At the r2SCAN+rVV10 level, an F atom (in C4F5; bonded to C; F-C 1.36 Å; one of 3 alike) of reacted hexafluorobutadiene (split into F (on Hf) and C4F5 (on O)) on hydroxylated (-111) facet of m-HfO₂ bearing 2.3 terminal and 2.3 bridging OH groups plus 2.3 adsorbed H₂O per nm² (coverage 0.76 per nm²) (remark: other products may be lower) shows a height above the adsorbate-free surface's top heavy atom of 2.8 Å.
According to RPBE on r2SCAN geometries, bismuth diffusion by exchange with a vacancy in Ti (P6₃/mmc) (on Ti's site, paired with a vacancy of Ti) (remark: not checked against measurements) has a migration barrier (within the (001) plane) of 0.66 eV, a upper bound on the migration barrier (in all three dimensions) of 0.73 eV, a top of the highest hop in which the guest moves (above the lowest guest-vacancy pair) of 0.36 eV and a solute-vacancy binding energy (positive if they attract) of 0.38 eV.
According to DD-PBE0 on HSE06 geometries, the Sb_Si–S_Si complex in Si (charge 0, spin 1/2, about C3v symmetry, nucleus: Si with 4 Si at 2.36 to 2.37 Å, 5.87 Å from the atom with the most spin, mean of 6 alike) (remark: the cell is far too small for this state; the isotropic part lacks core polarization) has an isotropic ²⁹Si hyperfine coupling a of -19.9 MHz and an axial ²⁹Si hyperfine coupling b (A∥ = a + 2b) of -0.43 MHz.
At the r2SCAN level, an O atom (bonded to 2 In and 1 Ga; 2.81 Å from the defect) at an O vacancy holding one H (charge -1; as H on metal; the missing O was bonded to 2 In, 1 Ga and 1 Zn; nearest metals In at 2.1 Å, Zn at 2.1 Å, Ga at 2.3 Å, In at 2.9 Å and Ga at 3.4 Å) in amorphous In-Ga-Zn-O (In:Ga:Zn = 2:3:1) (remark: such values missed their lab check; a learned potential made the glass; it may ionize in a larger cell; metals trap two of the electrons, and in HSE06 such forms are almost never as stable as charge +1) shows a quadrupole coupling C_Q of ¹⁷O of 5.38 MHz and a field-gradient asymmetry η of 0.61.
At the LAK on r2SCAN geometries level, an In atom (with a share of the trapped electrons; neighbours O at 2.08, 2.17 and 2.26 Å; nearest metal Ga at 2.64 Å; 1.57 Å from the defect) at an O vacancy with one H 2.2 Å away (charge -1; as H on metal; the missing O was bonded to 1 In, 1 Ga and 1 Zn; the metals nearest to the vacant site are In at 1.6 Å, Ga at 1.7 Å, Zn at 2.5 Å, Zn at 2.7 Å and Ga at 3.7 Å) in glassy InGaZnO₄ (remark: such values missed their lab check, which had only other elements; a learned potential made the glass; metals trap two of the electrons, and in HSE06 such forms are almost never as stable as charge +1) shows a quadrupole coupling C_Q of ¹¹⁵In of 364 MHz and a field-gradient asymmetry η of 0.77.
At the HSE06 level, defect complex V_O + 2 F near the heterointerface of a monoclinic HfO₂(001) film on amorphous SiO₂ (0.8 Å into the monoclinic HfO2 from interface 2) (remark: one site in one model; a lower state of another sort isn't counted; not checked against measurements) shows a binding energy (positive if bound) relative to 2 free F atoms (Fermi level at the VBM of monoclinic HfO2) of 4.86 eV and a binding energy (positive if bound) relative to 2 free F atoms (Fermi level at mid-gap of monoclinic HfO2) of 10.54 eV.
At the RPBE//r2SCAN+rVV10 level, the reaction O-H* + AlMe3 → O-AlMe2* + CH4 (first ligand exchange) on 4H-SiC(0001) with 1 ML OH (one per top Si) (0.98 nm² cell) (remark: not checked against measurements; on the hexagonally stacked one of this polytype's two terraces) shows an adsorption energy before reaction (negative if bound) of 0.36 eV, a reaction energy (from the separated reactants to the separated products) of -1.51 eV, a reaction energy (from the separated reactants to the adsorbed products, before desorption) of -1.39 eV and a desorption energy of the gaseous product of -0.12 eV.
At the r2SCAN level, the point defect Cuᵢ in Zn₇MgSe₈ (F-43m) (an ordered alloy) shows a Bader charge of the Cu atom (defect charge +1) of 0.41 e.
At the HSE06-D3(BJ)//r2SCAN+rVV10 level, the etch step (*NH)(*O)Si(OH)2 + H2O(g) + H2O(g) → (*NH)Si(OH)3 + *OH + H2O(g) (H2O breaking the Si-O back bond, with a second H2O as the proton's relay; once the site has reacted with 1 H2O) on amorphous Si2N2O with 1.7 NH2, 3.4 OH and 3.4 NH per nm² (at the Si that starts bonded to O at 1.62, O at 1.63, O at 1.66 and N at 1.71 Å, whose 1.66 Å bond breaks, 1.18 nm² cell) (remark: one patch of a glass that a learned potential made; one site of one small amorphous model; the surface is metastable, as it has a lower form) shows a theoretical gap of the thin slab with its surface states (before the step) of 5.05 eV, a highest occupied level of the slab (before the step, relative to vacuum) of -5.99 eV and a lowest unoccupied level of the slab (before the step, relative to vacuum) of -0.94 eV.
According to r2SCAN on r2SCAN+rVV10 geometries, a C atom (bonded to H and 2 O) of intact adsorbed HCOOH on clean Cu₂O(111) (coverage 0.81 per nm²) (remark: another termination may be more stable; the surface is metastable, as it has a lower form; partly dissociated, with a bond stretched by over 18%; includes a rearrangement of the slab) has a Bader charge of C (ground state) of 1.65 e.
At the binary-encounter-Bethe (BEB) theory on Hartree-Fock orbitals with an ωB97M-V threshold level, gaseous HfBr (name: hafnium monobromide) (remark: not checked against measurements; its ionization threshold is unsure) shows a total electron-impact ionization cross section at 8 eV of 0.418 Å², a total electron-impact ionization cross section at 10 eV of 1.59 Å², a total electron-impact ionization cross section at 12 eV of 2.66 Å² and a total electron-impact ionization cross section at 15 eV of 4.66 Å².
At the r2SCAN+rVV10 level, a bilayer van der Waals heterostructure of MgCl₂ on PtS₂ with parallel AbC BcA stacking (sites lettered from the bottom, anions in capitals, strained to a common lattice) (remark: not checked against measurements) shows an energy relative to AbC AbC stacking of -1.14 meV per unit cell, an interlayer spacing between the facing atomic planes of 3.139 Å, an electrostatic potential step (vacuum above minus below) of 127.2 mV, an interlayer shear mode of rigid layers of 18.5 cm-1, an interlayer breathing mode of rigid layers of 36.7 cm-1 and an electron transfer from the lower layer to the upper of -3.36 ×10¹² cm⁻².
At the r2SCAN+rVV10 level, the etch step (*O)SiF3 + HF(g) + NH3(g) → *OH + NH3(g) + SiF4(g) (HF breaking the last Si-O back bond, with NH3 as the proton's relay; once the site has reacted with 2 HF) on SiO₂ (amorphous, F coverage 4.1 nm⁻²) (at the Si that starts bonded to F at 1.56, F at 1.57, F at 1.57 and O at 1.60 Å, whose 1.60 Å bond breaks, 1.45 nm² cell) (remark: this method missed its lab check on barriers; a barrierless path may exist; a higher saddle may lie on the way; one patch of a glass that a learned potential made; one site of one small amorphous model; the saddle covers only a later part of the step; the surface is metastable, as it has a lower form) shows a transition-state energy (relative to the separated reactants) of -0.90 eV.
At the harmonic transition-state theory on rev-vdW-DF2 level, the reaction Al(CH3CH(CH2)CH3)2(iPr-amd)* → Al(CH3CH(CH2)CH3)2* + iPr-amd* on Al-terminated Ni2Al3(10-11) (iPr-amd: N,N'-diisopropylacetamidinate) (remark: this method missed its lab check on barriers; the barrier may be far too high, as the path may not begin at the reactant's lowest pose) shows a log10 of the forward rate constant in s⁻¹ (200 °C) of 7.1, a log10 of the forward rate constant in s⁻¹ (300 °C) of 8.3, a log10 of the forward rate constant in s⁻¹ (400 °C) of 9.2, a log10 of the backward rate constant in s⁻¹ (300 °C, per site at unit coverages) of -0.7 and a log10 of the reaction probability per collision from the gas (300 °C) of -0.1.
At the LAK on r2SCAN geometries level, an O atom (neighbours Zn at 1.90 Å (which has 3 O), Zn at 1.93 Å (3 O), Zn at 1.99 Å (4 O), Zn at 2.08 Å (4 O); H at 2.29 Å; 1.85 Å from the defect) at an O vacancy with one H 4.0 Å away (charge 0; as H on metal; the missing O was bonded to 1 Ga and 3 Zn; the metals nearest to the vacant site are Zn at 1.6 Å, Zn at 1.7 Å, Zn at 1.8 Å, Zn at 3.5 Å and Zn at 3.5 Å) in amorphous In-Ga-Zn-O (In:Ga:Zn = 1:3:6) (remark: not checked against measurements; a learned potential made the glass; this form is never the stable one in HSE06) shows an isotropic ¹⁷O hyperfine coupling of -48.2 MHz, a principal ¹⁷O hyperfine value (smallest in size) of -29.3 MHz, a principal ¹⁷O hyperfine value (middle in size) of -29.7 MHz and a principal ¹⁷O hyperfine value (largest in size) of -85.6 MHz.
According to HSE06 ΔSCF on r2SCAN+rVV10 geometries, a surface O atom (bonded to 3 Zr, and to W of the adsorbate; 0.3 Å below the adsorbate-free surface's top heavy atom) beside intact adsorbed WF6 on ZrO₂(-111) (monoclinic, clean surface) (coverage 0.75 per nm²) (remark: its lab check passed, but had no case like this; at best metastable, as a reacted form is lower) has a core-level O 1s binding energy (from the vacuum level of the adsorbate-free surface, calibrated to one measured line) of 537.03 eV and a core-level O 1s binding-energy shift (relative to the substrate's own line) of 1.85 eV.
According to PBEsol, the indium impurity atom on the (111) facet of Co (Fm-3m) (unreconstructed, with the B step (close-packed, with a triangular microfacet), on the vicinal (332) surface with terraces 11.3 Å wide, one In per 7.3 Å of step, with In in place of a top-layer Co atom in the terrace's middle) has a magnetic moment of In of 0.1 μB.
According to HSE06-D3(BJ)//r2SCAN+rVV10, the reaction YCl3(PMe3)* + PMe3(g) → YCl3(PMe3)2* at a top Y atom (originally bonded to 5 O) on adsorbate-free Y₂O₃(111) (bixbyite) (1.94 nm² cell) (remark: not checked against measurements; a state may be metastable) has a reaction energy of the ligand's uptake of -0.75 eV.
At the RPBE//rev-vdW-DF2 level, the reaction Pt(C₂H₅)F₅* + H* → PtF₅* + C₂H₆* on the Pt(111) surface (remark: this method puts whole depositions too far uphill) shows a reaction energy (each species adsorbed separately) of 0.33 eV.
At the rev-vdW-DF2 level, Al(CH3)2Cl adsorbed on Al-terminated RuAl(100) precovered with 6.5 CH3 per nm² (1.07 nm² cell) (remark: this method missed its lab check on clean surfaces; an adsorbed state may be short-lived; it binds differently on the clean surface) shows a change in adsorption energy from the clean surface (positive if weaker) of 1.29 eV.
According to r2SCAN, beryllium diffusion by exchange with a vacancy in W (Im-3m) (on W's site, paired with a vacancy of W) (remark: not checked against measurements) has a migration barrier (in all three dimensions) of 1.89 eV, a top of the highest hop in which the guest moves (above the lowest guest-vacancy pair) of 0.34 eV and a solute-vacancy binding energy (positive if they attract) of 0.09 eV.
At the r2SCAN level, W on the Mo site at the (114)[1-10] symmetric tilt grain boundary in C11b MoSi₂ (substituting on the most compressed Mo site, one solute atom per 0.81 nm²) (remark: not checked against measurements) shows a segregation energy from a substitutional site in bulk MoSi2 (negative if bound) of 0.02 eV.
According to r2SCAN, an O atom (bonded to 2 In and 2 Zn at 2.01 to 2.16 Å) in In-Zn-O in the amorphous phase (In:Zn at. ratio 1:3) (defect-free, quenched sample 7) (remark: such values missed their lab check; a learned potential made the glass) has a quadrupole coupling C_Q of ¹⁷O of -3.52 MHz and a field-gradient asymmetry η of 0.36.
At the level of a collision-limit estimate on PBE0-D3(BJ), the gas-phase reaction In(NMe2)(OiPr)2 → In(NMe2)(OiPr) + OiPr (remark: not checked against measurements) shows a log10 of an upper bound on the high-pressure rate constant in s⁻¹ (400 °C) of -0.9.